Calculated properties

Task: estimate the DFT-r2SCAN result for Pb4SnSSe4 (C2/m, monoclinic).
Answer: a-axis length 14.32 Å, cell length b 4.317 Å, c-axis lattice parameter 10.58 Å, ρ 7.559 g/cm³, mean nearest-neighbour distance 3.013 Å and conventional unit cell angle β 119.5 °

Task: estimate the DFT-HSE06 result for CsNaMgO2 (C2/c).
Answer: a-axis length 6.614 Å, cell length b 10.46 Å, c-axis lattice parameter 5.587 Å, ρ 4.179 g/cm³, mean nearest-neighbour distance 2.277 Å and conventional unit cell angle β 119.2 °

Q: What does DFT-r2SCAN give for ordered Si0.5Ge0.2Sn0.3 (Imm2, orthorhombic)?
A: The a-axis length is 4.112 Å, the cell length b is 4.115 Å and the c-axis lattice parameter is 29.25 Å.

Task: estimate the r²SCAN+rVV10 result for TaSiTe (P4/nmm, tetragonal).
Answer: a-axis length 3.518 Å and c-axis lattice parameter 10.16 Å

Task: estimate the DFT-PBEsol result for a (100)-oriented slab of CaPdNiP2 (about 8 Å thick).
Answer: a-axis length 3.994 Å, cell length b 9.469 Å, mean nearest-neighbour distance 2.385 Å and thickness d from the bottommost to the topmost atom 6.157 Å

Q: What does DFT-r2SCAN give for a substitutional phosphorus impurity at the sulfur site in TiS (titanium(II) sulfide) (P-6m2, hexagonal) (1 in 27)?
A: The a-axis length is 3.267 Å, the c-axis lattice parameter is 3.216 Å, the average distance from the dopant site to its 6 nearest neighbors is 2.473 Å and the relative variation of the volume per atom is 0.200 %.

Q: What does r²SCAN+D3(BJ) give for NbMo3S7Se (Pm, monoclinic)?
A: The a-axis length is 5.600 Å, the cell length b is 3.232 Å and the c-axis lattice parameter is 12.26 Å.

Task: estimate the DFT-r2SCAN result for ordered Mg0.2Hg0.8Te (Cm, monoclinic).
Answer: a-axis length 15.36 Å, cell length b 4.650 Å and c-axis lattice parameter 11.33 Å

Q: What does DFT-r2SCAN give for Cd2Si (Fm-3m, cubic)?
A: The a-axis length is 6.421 Å, the ρ is 6.345 g/cm³, the mean nearest-neighbour distance is 2.780 Å and the average distance between Cd and its 4 nearest neighbours is 2.780 Å.

Task: estimate the DFT-PBEsol result for a substitutional iron impurity at the cobalt site in Mo3Co (Pm-3n, cubic) (1 in 8).
Answer: a-axis length 4.833 Å, average distance from the dopant site to its 12 nearest neighbors 2.704 Å and relative variation of the volume per atom 0.139 %

Q: What does DFT-PBEsol give for a (100)-oriented slab of Nb2Au (about 8 Å thick)?
A: The a-axis length is 3.350 Å, the cell length b is 9.285 Å, the mean nearest-neighbour distance is 2.713 Å and the thickness d from the bottommost to the topmost atom is 6.841 Å.

Task: estimate the DFT-r2SCAN result for Sc5Sb4Bi (Immm, orthorhombic).
Answer: a-axis length 4.175 Å, cell length b 5.908 Å and c-axis lattice parameter 20.90 Å

Q: What does DFT-r2SCAN give for a substitutional bismuth impurity at the tin site (site 4 of 6) in AuCuInSn3 (P3m1, trigonal) (1 in 18)?
A: The a-axis length is 4.414 Å, the c-axis lattice parameter is 16.76 Å, the average distance from the dopant site to its 3 nearest neighbors is 2.812 Å and the relative variation of the volume per atom is 0.755 %.

Q: What does DFT-r2SCAN give for ScPbIO6 (P312, trigonal)?
A: The a-axis length is 5.379 Å, the c-axis lattice parameter is 5.266 Å, the ρ is 5.978 g/cm³, the mean nearest-neighbour distance is 1.986 Å and the separation of the closest pair of atoms is 1.885 Å.

Q: What does DFT-r2SCAN give for a substitutional nickel impurity at the aluminum site in BaLaAl2Ge2 (P-3m1, trigonal) (1 in 8)?
A: The a-axis length is 4.291 Å, the c-axis lattice parameter is 9.675 Å, the average distance from the dopant site to its 3 nearest neighbors is 2.366 Å and the relative variation of the volume per atom is -1.020 %.

Q: What does DFT-r2SCAN give for Sc2HfIn3 (P4/mmm, tetragonal)?
A: The a-axis length is 3.176 Å, the c-axis lattice parameter is 13.00 Å, the ρ is 7.761 g/cm³, the mean nearest-neighbour distance is 3.119 Å and the separation of the closest pair of atoms is 3.116 Å.

Task: estimate the DFT-r2SCAN result for a substitutional iron impurity at the vanadium site (8-fold site) in V3Ag2 (I4/mmm, tetragonal) (1 in 15).
Answer: a-axis length 2.989 Å, c-axis lattice parameter 16.51 Å, average distance from the dopant site to its 8 nearest neighbors 2.459 Å and relative variation of the volume per atom -0.970 %

Q: What does DFT-r2SCAN give for a substitutional hafnium impurity at the tantalum site (12-fold site) in Ta7Cu6 (R-3m, rhombohedral) (1 in 28)?
A: The a-axis length is 4.966 Å, the c-axis lattice parameter is 27.30 Å, the average distance from the dopant site to its 12 nearest neighbors is 2.766 Å and the relative variation of the volume per atom is 0.363 %.

Task: estimate the DFT-r2SCAN result for Mg4La2IrCu (Amm2, orthorhombic).
Answer: a-axis length 8.336 Å, cell length b 4.296 Å and c-axis lattice parameter 10.31 Å

Task: estimate the DFT-r2SCAN result for Ga substituting for Co (site 3 of 3) in Mn3Co4Pt (P-4m2) (1 in 16) (remark: doubtful).
Answer: a-axis length 3.672 Å, c-axis lattice parameter 7.471 Å, average distance from the dopant site to its 12 nearest neighbors 2.588 Å and relative variation of the volume per atom 0.685 %

Task: estimate the DFT-r2SCAN result for a substitutional cadmium impurity at the aluminum site (site 1 of 4) in Ga2Al2NP3 (Pm, monoclinic) (1 in 8).
Answer: a-axis length 7.430 Å, cell length b 3.676 Å, c-axis lattice parameter 10.46 Å, average distance from the dopant site to its 4 nearest neighbors 2.458 Å and relative variation of the volume per atom 0.927 %

Q: What does DFT-r2SCAN give for a substitutional selenium impurity at the sulfur site (site 1 of 3) in Ba2TeS4 (P2_1/m, monoclinic) (1 in 16)?
A: The a-axis length is 7.247 Å, the cell length b is 6.695 Å, the c-axis lattice parameter is 9.040 Å, the average distance from the dopant site to its nearest neighbor is 2.884 Å and the relative variation of the volume per atom is 0.510 %.

Q: What does DFT-r2SCAN give for PtNi4CuAl6 (P4mm, tetragonal)?
A: The a-axis length is 4.116 Å and the c-axis lattice parameter is 8.770 Å.

Q: What does DFT-r2SCAN give for Sc4PSe2S (P2/m, monoclinic)?
A: The a-axis length is 6.537 Å, the cell length b is 3.771 Å and the c-axis lattice parameter is 6.641 Å.

Q: What does DFT-r2SCAN give for Nb3Si2 (P4/mbm)?
A: The a-axis length is 6.729 Å and the c-axis lattice parameter is 3.507 Å.

In the lab, Ti3Cu (P4/mmm) shows a = 4.127, c = 3.588 Å (tetragonal).
Q: What does DFT-r2SCAN give for Ti3Cu (P4/mmm)?
A: The a-axis length is 2.886 Å, the c-axis lattice parameter is 7.531 Å, the ρ is 5.482 g/cm³, the mean nearest-neighbour distance is 2.735 Å and the separation of the closest pair of atoms is 2.692 Å.

Q: What does DFT-r2SCAN give for S substituting for F in SrMnF6 (R-3m) (1 in 24)?
A: The a-axis length is 7.345 Å, the c-axis lattice parameter is 6.878 Å and the relative variation of the volume per atom is 5.569 %.

Q: What does DFT-HSE06 give for Sr2SiS4 (P2_1/m, monoclinic)?
A: The a-axis length is 6.617 Å, the cell length b is 6.661 Å and the c-axis lattice parameter is 8.258 Å.

Task: estimate the DFT-r2SCAN result for a substitutional zinc impurity at the cadmium site in monoclinic H2CdO2 (1 in 6).
Answer: a-axis length 6.490 Å, cell length b 10.13 Å, c-axis lattice parameter 3.380 Å, average distance from the dopant site to its 6 nearest neighbors 2.159 Å and relative variation of the volume per atom -3.507 %

Task: estimate the DFT-r2SCAN result for a substitutional palladium impurity at the silicon site in HfNi2Si2 (I4/mmm, tetragonal) (10% Pd).
Answer: a-axis length 3.729 Å, c-axis lattice parameter 9.749 Å, average distance from the dopant site to its 5 nearest neighbors 2.434 Å and relative variation of the volume per atom 1.598 %

Task: estimate the DFT-r2SCAN result for a substitutional yttrium impurity at the lead site in PbO2 (lead(IV) oxide) (Pnma, orthorhombic) (1 in 8).
Answer: a-axis length 8.034 Å, cell length b 3.559 Å, c-axis lattice parameter 5.644 Å, average distance from the dopant site to its 7 nearest neighbors 2.311 Å and relative variation of the volume per atom 0.894 %

Task: estimate the DFT-r2SCAN result for Cl substituting for S (site 1 of 5) in CdZn5S5Se (Cm) (1 in 15).
Answer: a-axis length 6.718 Å, cell length b 3.879 Å, c-axis lattice parameter 19.67 Å, average distance from the dopant site to its 4 nearest neighbors 2.638 Å and relative variation of the volume per atom 1.084 %